Calculated properties

1. MgLa2YCo (P4/mmm), neutral yttrium vacancy, supercell size: 30 atoms, reference: pure elements: PBEsol (remark: doubtful) energy of formation 1.97 eV
2. Au6CuInSn8 (P-3m1), neutral native copper interstitial, supercell size: 48 atoms, reference: pure elements: HSE06 (remark: doubtful: it includes the strain energy of another functional's geometry) energy of formation 0.01 eV
3. V15Al (Pm-3m), neutral vanadium vacancy (site 3 of 4), in the aluminum-rich limit, using a cell of 32 atoms: rMS-RPBEl (remark: doubtful: it includes the strain energy of another functional's geometry) energy of formation 2.62 eV
4. Pt3Au2Cu4 (C2/m), neutral platinum vacancy (next to 3 Au, 6 Cu and 3 Pt), supercell size: 36 atoms, reference: pure elements: r²SCAN+SOC (remark: doubtful: it includes the strain energy of another functional's geometry) energy of formation 1.03 eV
5. TiSn3S2Se6 (P3m1), neutral antisite titanium on the tin sublattice (site 2 of 3), supercell size: 36 atoms, reference: pure elements: r²SCAN+D3(BJ)-ATM (remark: doubtful: it includes the strain energy of another functional's geometry) energy of formation -2.10 eV
6. Ca2Pd3Sb4 (I4/mmm), neutral native palladium interstitial, supercell size: 36 atoms, reference: pure elements: rev-vdW-DF2 (remark: doubtful: it includes the strain energy of another functional's geometry) energy of formation 0.31 eV
7. Hf3Si3N8 (C2), neutral silicon vacancy (site 2 of 2), supercell size: 28 atoms, reference: pure elements: SevenNet-l3i5 (machine-learned potential) (remark: doubtful: the cell, or its vacuum, may be too small for this result) energy of formation 6.05 eV
8. Ga2AlSb3 (Cm), neutral gallium vacancy, supercell size: 36 atoms, reference: pure elements: AM05 (remark: doubtful: it includes the strain energy of another functional's geometry) energy of formation 2.10 eV
9. MoCr2 (P63/mmc), neutral Cr-on-Mo antisite, 36-atom cell, Cr-rich: MACE-MPA-0 (machine-learned potential) energy of formation 0.76 eV
10. HgIn2S4 (I4_1/amd), neutral native sulfur interstitial, supercell size: 28 atoms, reference: pure elements: MACE-MPA-0 (machine-learned potential) energy of formation 1.23 eV
11. Y2Cu4GaAl3 (P-4m2), neutral antisite gallium on the yttrium sublattice, supercell size: 30 atoms, reference: pure elements: LDA (remark: doubtful: it includes the strain energy of another functional's geometry) energy of formation 3.18 eV
12. Ca6NiAs2 (P-62m), neutral antisite nickel on the arsenic sublattice, supercell size: 27 atoms, reference: pure elements: r²SCAN+rVV10 energy of formation 3.81 eV
13. Ta2MoAlN2 (P4/nmm), neutral antisite molybdenum on the tantalum sublattice (site 1 of 2), supercell size: 48 atoms, reference: pure elements: PBEsol energy of formation 1.55 eV
14. Pb4SnS4Se (Cm), neutral sulfur vacancy (site 1 of 4), supercell size: 30 atoms, reference: pure elements: HSE06 (remark: doubtful: it includes the strain energy of another functional's geometry) energy of formation 2.26 eV
15. Ca2Ir3Si (R-3m), neutral silicon vacancy, supercell size: 24 atoms, reference: pure elements: PBEsol energy of formation 3.58 eV
16. Ag6ZnSn2 (Immm), neutral antisite zinc on the silver sublattice (11-fold site), supercell size: 27 atoms, reference: pure elements: PBEsol energy of formation 0.01 eV
17. Sc2PAs (R-3m), neutral arsenic vacancy, supercell size: 28 atoms, reference: pure elements: r2SCAN energy of formation 3.20 eV
18. Sc3InGaN5 (R3m), neutral Sc vacancy (site 2 of 3), 40-atom cell, from the pure elements: r2SCAN energy of formation 10.32 eV
19. MgWRh6 (P4/mmm), neutral Rh vacancy (site 1 of 2), 32-atom cell, from the pure elements: MACE-MPA-0 (machine-learned potential) energy of formation 2.16 eV
20. ScAuGa (P-6m2), neutral antisite gold on the gallium sublattice, supercell size: 36 atoms, reference: pure elements: r2SCAN (remark: doubtful) energy of formation 0.34 eV
21. Hf4SiC2 (P2_1/m), neutral silicon vacancy, supercell size: 28 atoms, reference: pure elements: r²SCAN+SOC (remark: doubtful: it includes the strain energy of another functional's geometry) energy of formation 2.80 eV
22. SrCaNI (P-6m2), neutral strontium vacancy, supercell size: 32 atoms, reference: pure elements: r2SCAN energy of formation 4.60 eV
23. La2Zn2In (P4/mbm), neutral antisite lanthanum on the indium sublattice, supercell size: 30 atoms, reference: pure elements: PBEsol energy of formation 1.56 eV
24. RbAgPtF6 (P312), neutral native silver interstitial, supercell size: 27 atoms, reference: pure elements: r2SCAN energy of formation 1.51 eV